1. Ru2IrO7 (P2_12_12): r2SCAN+rVV10 largest atom-resolved magnetic moment 0.91 μB, J_s 0.00 T, absolute value of the spin polarization at E_F 0.00 %
2. Ag4RuO5 (P-1): DFT (r2SCAN) largest atom-resolved magnetic moment 1.31 μB, J_s 0.00 T, E(lowest non-FM order) − E(FM) -57 meV per magnetic atom
3. Co9Se8 (Fm-3m): DFT (r2SCAN) (remark: the magnetic order is undecided) largest atom-resolved magnetic moment 1.28 μB, J_s 0.02 T, absolute value of the spin polarization at E_F 19 %
4. CoThCl6 (P-31c): r2SCAN+U+rVV10 largest atom-resolved magnetic moment 2.68 μB, J_s 0.00 T, E(lowest non-FM order) − E(FM) -1 meV per magnetic atom
5. IrV2O6 (P4_2/mnm): DFT (r2SCAN) largest atom-resolved magnetic moment 0.61 μB, J_s 0.13 T, absolute value of the spin polarization at E_F 100 %, E(lowest non-FM order) − E(FM) 9 meV per magnetic atom
6. RuNbO5 (Cc): r2SCAN+rVV10 largest atom-resolved magnetic moment 1.10 μB, J_s 0.00 T, E(lowest non-FM order) − E(FM) -215 meV per magnetic atom
7. MoMn3Al2C2 (P3m1): DFT (r2SCAN) (remark: the magnetic order is undecided) largest atom-resolved magnetic moment 2.37 μB, J_s 0.00 T, absolute value of the spin polarization at E_F 0.00 %, E(lowest non-FM order) − E(FM) -18 meV per magnetic atom
8. SrNiHf2O6 (P2_12_12_1): r2SCAN+U (remark: the magnetic order is undecided) largest atom-resolved magnetic moment 1.70 μB, J_s 0.18 T, E(lowest non-FM order) − E(FM) 0.0 meV per magnetic atom